Computed values

When Al4P2AsSb (R3m, No. 160) is calculated with revPBE, the conduction-band effective mass is 0.35 m₀. When Zn2Cd6S3Se5 (Cm, No. 8) is calculated with DFT-PBE, the conduction-band effective mass is 0.09 m₀. When ordered InSe0.75S0.25 (Pm, No. 6) is calculated with optB86b-vdW, the conduction-band effective mass is 0.18 m₀. We ran DFT (LDA) on aluminum indium gallium oxide (AlInGa2O6) (Cm, No. 8) and found that its conduction-band effective mass is 0.24 m₀.